Formula & Space group & Case & Theory & Remark & Result \\
\hline
a-C:H with 36 at.% H (modeled as C$_{96}$H$_{54}$) & - & one Ne atom, lowest-energy interstitial site of one cell, centre 2.38 Å from the nearest pristine host atom, shortest contact with the host Ne···H 2.43 Å & PBE0-D3(BJ) on r²SCAN+rVV10 geometries & not checked against measurements; the glass is a bond-switching model & ΔE$_{sol}$ (free gas → dissolved state, negative if exothermic) 0.04 eV \\
Cl on O's site in amorphous In-Ga-Zn oxide (In:Ga:Zn = 2:1:2) & - & at an O site originally bonded to Ga at 1.80 Å, Zn at 1.96 Å, In at 2.10 Å & HSE06 (relaxed in HSE06) & a learned potential made the glass; not checked against measurements; one site in one model & reaction energy for filling the oxygen vacancy with ½Cl$_2$ (charge state 0 → +1, Fermi level at the CBM, negative if favorable) -1.26 eV; reaction energy for filling the oxygen vacancy with ½Cl$_2$ (charge state +2 → +1, Fermi level at the CBM, negative if favorable) -1.81 eV \\
gas-phase dissociation RuMeF3⁺ (rearranged) → RuF3 + CH3⁺ & - & - & ωB97M-V//ωB97X-D3(BJ) & not checked against measurements; a ground state's spin is unsure; spin-contaminated; lacks the spin-orbit correction & ΔE$_{diss}$(0 K) 2.06 eV \\
Ru(0001) slab with an ordered (2×2) overlayer of O adatoms in threefold hcp positions (¼ monolayer) & - & Si atom (bonded to 3 H and N) of intact adsorbed SiH3(NMe2), θ = 0.99 nm⁻² & r²SCAN ΔSCF on r²SCAN+rVV10 geometries & its lab check passed, but had no case like this; at best metastable, as a reacted form is lower & Si 2p3/2 binding energy (referenced to the Fermi level, calibrated to one measured line) 100.79 eV \\
Σ3 [1$\bar{1}$0]((22$\bar{1}$)/(001)) asymmetric tilt GB of fcc Ag & - & - & DFT (PBEsol) & not checked against measurements & ideal work of separation 1.82 J/m² \\
amorphous Ga-Zn oxide (Ga:Zn = 1:1) & - & O atom (bonded to 1 Ga and 2 Zn at 1.80 to 1.95 Å), defect-free, quenched sample 2 & DFT (r2SCAN) & such values missed their lab check; a learned potential made the glass & ¹⁷O quadrupole coupling C_Q (eQV_zz/h) 4.29 MHz; EFG asymmetry parameter η 0.48 \\
InGaZnO$_4$ (amorphous, low density, 5.24 g/cm³) & - & O atom (bonded to 2 Ga and 1 Zn at 1.87 to 2.07 Å), defect-free, melt-quenched sample 5 & LAK on r²SCAN geometries & such values missed their lab check; a learned potential made the glass & ¹⁷O quadrupole coupling C_Q (eQV_zz/h) 4.49 MHz \\
BN (boron nitride) & F$\bar{4}$3m & point defect $\mathrm{C_{B}}$, charge -1, atom: N with 1 C at 1.48 Å and 3 B at 1.54 Å, 1.5 Å from the defect & HSE06 ΔSCF on r²SCAN geometries & such values missed their lab check & ΔBE(N 1s) vs. defect-free bulk -0.20 eV \\
BAs (boron arsenide) & F$\bar{4}$3m & (111) ISF, ε$_∥$ = +2% (biaxial, in-plane, tension positive) & HSE06 on r²SCAN geometries & - & potential energy offset for electrons across the fault, cation-face side minus anion-face side -0.080 eV \\
thermal ALD cycle for Al$_3$Ta on the Al-terminated (110) face of Al$_3$Ta (first half-cycle Ta((CH$_3$)$_3$CN)(N(CH$_3$)$_2$)3, second half-cycle Al(C$_2$H$_5$)$_3$) & - & doses: 10 Pa for 2 s then 100 Pa for 10 s, with 5 s purges & a mean-field microkinetic model on r²SCAN+rVV10//rev-vdW-DF2 (worse than guessing on published processes) & this model missed its lab check; growth from the precursor alone may be false; the model has no sink for the precursor's carbon, so any that stays limits growth; the cycles deposit an excess of the co-reactant's metal, off the film's composition, with solid Al4C3 favoured; the co-reactant alone keeps depositing its own metal & net Al GPC at 400 °C 6600 atoms/nm²; net Ta GPC at 400 °C 1.9 atoms/nm² \\
loss of one F atom from adsorbed SiFCH3 to the W(110) surface, leaving SiCH3* and F* & - & - & rev-vdW-DF2 & this method missed its lab check & intrinsic activation energy of the surface step, from the adsorbed reactant 0.06 eV \\
Al$_{0.75}$Sc$_{0.25}$N, layered hexagonal, buckling suppressed by constraint, La dopant on 16.7% of cation sites & - & on a wurtzite-phase (0001) template at 0% epitaxial strain, single quasirandom Al$_{28}$Sc$_{12}$La$_8$N$_{48}$ supercell & r²SCAN+rVV10 & - & unit-cell volume per cation site 24.29 Å3; ratio of lattice constants c/a 1.474; mean in-plane stress (tensile positive) -14.4 GPa \\
substitutional Ga at a site 1.2 Å below the Cu(110) surface & - & - & rev-vdW-DF2 & this method missed its lab check on pure metals & substitution energy E$_{sub}$ with GaH$_3$ gas minus 3/2 H$_2$ as the Ga reservoir and solid Cu as the Cu reservoir -1.98 eV; energy of segregation from the corresponding site 3.7 Å deep to this site (negative if favorable) -0.15 eV \\
ferroelectric orthorhombic hafnia & - & $\mathrm{O_{i}}$–$\mathrm{Si_{Hf}}$, ground-state structure at each charge state q & hybrid DFT (HSE06) & the supercell may bias an open shell's anisotropy; not checked against measurements & defect level E(+1/0) − E$_v$, hydrostatic strain with ΔV/V₀ = -1.5% 1.198 eV; defect level E(+1/0) − E$_v$, hydrostatic strain with ΔV/V₀ = +1.5% 1.227 eV; (+1/0) charge transition level above the VBM at -2% biaxial strain in the (001) plane 1.215 eV; (+1/0) charge transition level above the VBM at +2% biaxial strain in the (001) plane 1.228 eV; CTL (+1/0) referenced to the valence band edge at -1% strain, uniaxial loading along [100] 1.155 eV; CTL (+1/0) referenced to the valence band edge at +1% strain, uniaxial loading along [100] 1.266 eV \\
amorphous SiO$_2$ with 4.1 OH/nm² & - & tetrakis(dimethylamido)hafnium adsorbed on a full inhibitor layer of 1,3-diisopropylimidazol-2-ylidene (bound by IiPr + H* → C9H17N2*; 0.7 per nm²), slab cell with a surface area of 1.45 nm² & HSE06-D3(BJ)//r²SCAN+rVV10 & not checked against measurements; includes a rearrangement of the surface; one patch of a glass that a learned potential made; the slab has a lower form & adsorption energy of the intact molecule, negative when bound -1.40 eV \\
Cl substituting for Ni at the Σ5 (210)[001] symmetric tilt grain boundary in CsCl-type NiAl & - & 1.36 solute atoms per nm² & r²SCAN + Landauer transport & this method missed its lab check on pure metals' clean boundaries; may not be converged & solute-induced increase in specific grain boundary resistance 0.116 fΩ m²; area-specific resistance 0.933 fΩ m²; mean electron reflectivity 48.7 %; area-normalised Landauer conductance, G/A 0.5221 ×10¹⁵ S/m² \\
wurtzite Al$_{0.75}$Sc$_{0.25}$N doped with 16.7% In on the cation sites & - & zero stress, one Al$_{28}$Sc$_{12}$In$_8$N$_{48}$ special quasirandom structure (SQS) & DFT (LDA) & the same calculation in r2SCAN+rVV10 missed its lab check & k$_t$^2 14.0 % \\
germanium (100) surface in the 2×1 reconstruction with one bromine atom at each end of every dimer & - & etch step (*Ge)GeBr3 → *GeBr + GeBr2(g) (GeBr2 leaving; once the site has reacted with 2 Br2), 1.28 nm² slab model & HSE06-D3(BJ)//r²SCAN+rVV10 & includes the strain of a crowded layer; its k-points omit Γ, so the gap may be too wide & calculated energy gap E$_g$ of the thin slab with its surface states prior to the reaction 1.45 eV; vacuum-aligned HOMO level of the starting slab -6.49 eV; E$_{LUMO}$ (slab, before reaction, vs. vacuum) -5.04 eV; calculated electronic band gap of the thin slab in the transition structure, with surface states included 1.15 eV \\
monoclinic zirconium dioxide & P2$_1$/c & point defect $\mathrm{La_{Zr}}$, ground-state structure at each charge state q & hybrid DFT (HSE06) & not checked against measurements & ΔE$_f$ (q = -1, E$_F$ = E$_{VBM}$) at a hydrostatic volume change ΔV/V$_0$ = -1.5% 255 meV; ΔE$_f$ (q = -1, E$_F$ = E$_{VBM}$) at a hydrostatic volume change ΔV/V$_0$ = +1.5% -265 meV; change in defect formation energy at +2% biaxial strain in the (001) plane for charge state -1, with the Fermi level at the VBM -510 meV; strain-induced shift in formation energy for charge state q = -1 with E$_F$ at the valence band maximum, uniaxial stress along [100], ε = -1% 104 meV; strain-induced shift in formation energy for charge state q = -1 with E$_F$ at the valence band maximum, uniaxial stress along [100], ε = +1% -113 meV \\
nitrogen incorporated in place of oxygen in an amorphous In-Ga-O network (In-to-Ga ratio of 1 to 2) & - & mean over 3 sites with 3 Ga around the replaced O & hybrid DFT (HSE06) & a learned potential made the glass; not checked against measurements, and a related check on crystals missed; a single hole may be bound too weakly & transition level ε(1+/0) measured down from the CBM 1.03 eV; transition level ε(0/1−) measured down from the CBM 0.98 eV; transition level ε(1+/0) measured from the VBM 1.90 eV; transition level ε(0/1−) measured from the VBM 1.95 eV \\
2H-WSe2 & P63/mmc & Cl on Se's site next to O on Se's site, 2H polytype, at the measured lattice, charge +1, atom: W with 1 O at 2.06 Å, 1 Cl at 2.49 Å and 4 Se at 2.52 Å, 2.1 Å from the defect & HSE06 ΔSCF on r²SCAN geometries & such values missed their lab check, which had only other elements & ΔBE(W 4f) vs. defect-free bulk 0.97 eV \\
porous OSG (SiCOH) with CH3/Si = 2/3 (Si$_{27}$C$_{18}$O$_{45}$H$_{54}$ cell) & - & reaction Si-O + NH3 → Si-NH2 + H-O of one molecule with one Si-O bond, one bond selected for low E$_{TS}$, r = 1.64 Å, θ(Si–O–Si) = 131°, nearest neighbors of attacked Si: 3 O and 1 C, of leaving O: 2 Si & rev-vdW-DF2 on r²SCAN+rVV10 geometries & the same calculation in r2SCAN+rVV10 missed its lab check on reaction energies; the glass is a bond-switching model & reaction energy relative to the gas-phase molecule and the pristine glass (negative = exothermic) 0.35 eV \\
Mg-substituted polar orthorhombic Hf$_{0.5}$Zr$_{0.5}$O$_2$ with Mg on 3.12% of cation sites and 1.56% of the O sites vacant to compensate it & - & (001)-oriented film at +3% biaxial strain, single Zr$_{16}$Hf$_{15}$MgO$_{63}$ special quasirandom structure & r²SCAN+rVV10 & not checked against measurements & calculated band gap (counting any defect levels) 4.0 eV \\
tin-doped o-HfO$_2$ (Pbcn), dopant content 6.25% of cation sites & - & zero stress, one Hf$_{30}$Sn$_2$O$_{64}$ special quasirandom structure (SQS) & r²SCAN+rVV10 & - & ECN(Sn) 5.9; mean bond distance of Sn to its bonded neighbours 2.066 Å; ECN(Hf) 5.9; mean bond distance of Hf to its bonded neighbours 2.081 Å; ECN(O) 2.9; mean bond distance of O to its bonded neighbours 2.080 Å \\